Computed values

Compound & Space group & System & Functional & Remark & E$_{surf}$ [J m-2] & experiment \\
\hline
LiIn3AlAs3Se2 & Imm2 & (010) surface & r2SCAN+rVV10 & - & 0.75 & - \\
Au$_3$AsS$_3$ (0001) surface & No. 161 & - & r2SCAN+rVV10 & - & 0.53 & - \\
TiNb$_2$C$_3$ (010) surface & No. 71 & - & r²SCAN & - & 1.66 & - \\
Hf$_2$Al$_3$ (311) surface & No. 43 & - & r²SCAN & - & 2.09 & - \\
Y$_2$ZrBeB$_5$ (10$\bar{1}$3) surface & No. 187 & - & r²SCAN & - & 1.87 & - \\
Dy6ZnTiO12 & Cm & (110) surface & r²SCAN & may be polar & 1.38 & - \\
PdPtS$_2$ (120) surface & No. 84 & - & r²SCAN & - & 0.96 & - \\
Nb$_3$VB$_8$ (10$\bar{1}$4) surface & No. 191 & - & r²SCAN & - & 1.91 & - \\
LuHf$_3$Be$_4$Ge$_3$Si (21$\bar{3}$1) surface & No. 187 & - & r²SCAN & - & 1.96 & - \\
ScZrTc$_4$ (10$\bar{1}$2) surface & No. 186 & - & r²SCAN & - & 2.57 & - \\
stannite-type Cu$_2$ZnSiTe$_4$ (001) surface & - & - & r²SCAN & may be polar & 0.91 & - \\
Zn5Ga12O2N14 & Pnnm & (021) surface & r²SCAN & - & 1.44 & - \\
TiO2-OI & Pbca & (211) surface & r²SCAN & - & 0.96 & TiO2 (brookite, Pbca): mean surface energy = 1 J/m² (calorimetry) \\
Nb13Ge3 & Fm-3 & (210) surface & r²SCAN & - & 2.32 & - \\
CaLaGa4 & P6/mmm & (10-13) surface & r2SCAN+rVV10 & - & 1.18 & - \\
sillenite Bi$_{12}$GeO$_{20}$ (211) surface & - & - & r²SCAN & - & 0.59 & - \\